{"compound": "NbP (niobium monophosphide)", "space_group": "I4_1md, tetragonal", "system": "(001) plane strained biaxially by -3%", "method": "PBE", "lowest q = 0 optical phonon frequency ν_opt (minus sign if imaginary) [1/cm]": 181.6}
{"compound": "SnSi5C6", "space_group": "P3m1, trigonal", "method": "PBEsol", "hole effective mass (harmonic mean over directions) [m₀]": 0.607}
{"compound": "Ge4SSe7", "space_group": "C2, monoclinic", "system": "(010) plane strained biaxially by +0.5%", "method": "PBE+D3(BJ)", "remark": "doubtful: it relaxed to a cell whose proportions differ from the given one's by over 8%", "mean atomic volume [Å^3/atom]": 26.2}
{"compound": "Nb4VN5", "space_group": "P-6m2, hexagonal", "system": "(0001) plane strained biaxially by +1%", "method": "PBEsol", "theoretical electronic band gap [eV]": 0.00}
{"compound": "thortveitite-type cadmium diarsenate", "method": "r2SCAN", "CBM effective mass [m₀]": 0.29}
{"compound": "calcite (calcium carbonate)", "system": "(0001) plane strained biaxially by +1.6%", "method": "HSE06@PBE", "theoretical electronic band gap [eV]": 7.22}
{"compound": "HfNbC2", "space_group": "P4/mmm, tetragonal", "method": "PBE", "DOS near EF (about ±0.2 eV) [states/eV per atom]": 0.304, "Fermi-surface average of vF [10⁵ m/s]": 6.986, "Hill shear modulus [GPa]": 194.3, "polycrystalline Young's modulus (Hill) [GPa]": 469.0, "elastic constant C11 [GPa]": 513.6, "elastic constant C12 [GPa]": 167.3}
{"compound": "Au3Cu5In8", "space_group": "P-3m1, trigonal", "method": "SevenNet-0 (machine-learned potential)", "mean atomic volume [Å^3/atom]": 20.6}